First-principles data

| compound | case | theory | remark | result |
|---|---|---|---|---|
| the reaction CH3C(CH2)C(CH2)CH2* → CH3C(CH)C(CH2)CH2* + H* on Ru(10-15) | - | r2SCAN+rVV10//rev-vdW-DF2 | not checked against measurements | reaction energy for separately adsorbed reactants and products -0.16 eV |
| the reaction Mo((CH3)3CN)* → Mo(CH3C(CH2)(CH3)N)* + H* on Si-terminated Mo5Si3(110) | - | r2SCAN+rVV10//rev-vdW-DF2 | this method puts whole depositions too far uphill | reaction energy for separately adsorbed reactants and products 0.09 eV |
| amorphous HfO2 with 6.7 OH/nm² | reaction O-H* + HfI4 → O-HfI3* + HI at a full inhibitor layer of butylphosphonic acid (bound by BuPO3H2 + OH* → PC4H10O3* + H2O; 3.3 per nm²), slab cell with a surface area of 1.19 nm² | optB88-vdW//r2SCAN+rVV10 | not checked against measurements; one patch of a glass that a learned potential made | ΔE_rxn (separated reactants → separated products) -0.62 eV |
| the reaction CHNH2* → NH2* + CH* on Si-terminated HfSi(210) (axes b < c < a) | - | RPBE//rev-vdW-DF2 | not checked against measurements | reaction energy for separately adsorbed reactants and products -0.24 eV |
| *PH2 → *PH + *H on the Al/Co-terminated CoAl(110) facet | - | rev-vdW-DF2 | not checked against measurements | reaction energy for separately adsorbed reactants and products -0.31 eV |
| low-k organosilicate glass (SiCOH) with a 1:1 CH3:Si ratio (Si22C22O33H66 supercell) | reaction Si-O + H2O → Si-OH + H-O of one molecule with one Si-O bond, site selected as typical, Si–O distance 1.62 Å, first shell of 3 O and 1 C for the attacked Si and 2 Si for the leaving O, Si–O–Si = 168° | r2SCAN on r2SCAN+rVV10 geometries | the same calculation in r2SCAN+rVV10 missed its lab check on reaction energies; the glass is a bond-switching model | reaction energy ΔE referenced to the isolated molecule and the bare glass, negative if favorable 0.00 eV |
| surface reaction AlH2(CH3)_ads → AlH2_ads + CH3_ads at the Al/Ir-terminated (110) surface of IrAl | - | optB88-vdW//rev-vdW-DF2 | this method puts whole depositions too far uphill; a bond is so stretched that an adsorbate may be little more than its pieces | reaction energy for separately adsorbed reactants and products 0.67 eV |
| scission of surface-bound Mo(CO)2(NO) into surface-bound Mo(CO)(NO) and CO on Mo(110) | - | optB88-vdW//rev-vdW-DF2 | this method puts whole depositions too far uphill | reaction energy for separately adsorbed reactants and products 0.04 eV |